r2SCAN run on MnO (manganese oxide) (P6_3/mmc, #194) finished: ΔHf = -1.85 eV atom⁻¹ [experiment: MnO (cubic, Fm-3m): formation enthalpy = -385 kJ/mol (298 K)]
r2SCAN run on Ho-Ga compound HoGa3 (R-3m, #166) finished: ΔHf = -0.56 eV atom⁻¹
PBE run on Pr2O2(CO3) (Ama2, #40) (remark: 4f levels left out) finished: calculated Eg = 3.96 eV
r2SCAN+D4 run on AgCNO (Cmcm, #63) finished: volume per atom = 14.8 Å3/atom
r2SCAN+U run on LiCo2O4 (lithium cobalt oxide) (P2/m, #10) finished: volume per atom = 9.3 Å3/atom
PBE run on NaFeS2 (I-42d) finished: density ρ = 2.58 g/cm3, signed distance to the hull of all other phases (positive above) = 41 meV per atom, E_coh per atom = 3.74 eV atom⁻¹
r2SCAN run on KNaSr3Sn2 (R3m) finished: volume per atom = 37.6 Å3/atom
PBE run on V3O7 (vanadium oxide) (I-4, #82) finished: maximum local magnetic moment = 0.49 μB, saturation magnetization = 0.00 T, lowest energy among non-FM spin configurations, referenced to FM = -17 meV per magnetic atom